Simulation summary

Compound  Symmetry  System  Functional  CBM deformation potential E<sub>def</sub> [eV]
Te2O5  P21  -  strained cells' levels (r2SCAN, without spin-orbit coupling)  5.2
BiIn<sub>3</sub>S<sub>6</sub>  P2<sub>1</sub>/m  -  strained cells' levels (r2SCAN, without spin-orbit coupling)  2.3
γ-lithium metaborate  -  -  strained cells' levels (r2SCAN, without spin-orbit coupling)  3.2
CdBe<sub>4</sub>Te<sub>5</sub>  I-4  temperature: 900, bands: hse06, carriers: electrons, doping: 19  strained cells' levels (r2SCAN, without spin-orbit coupling)  2.2
Ra<sub>3</sub>Mo<sub>2</sub>O<sub>9</sub>  R-3c  temperature: 900, bands: hse06, carriers: electrons, doping: 19  strained cells' levels (r2SCAN, without spin-orbit coupling)  1.2
MgCdO2  Pna21  temperature: 900, bands: hse06, carriers: electrons, doping: 19  strained cells' levels (r2SCAN, without spin-orbit coupling)  1.2
Ga<sub>2</sub>GeS  I-42d  -  strained cells' levels (r2SCAN, without spin-orbit coupling)  7.5
ordered Ga<sub>0.25</sub>Al<sub>0.75</sub>As  P-43m  -  strained cells' levels (r2SCAN, without spin-orbit coupling)  2.8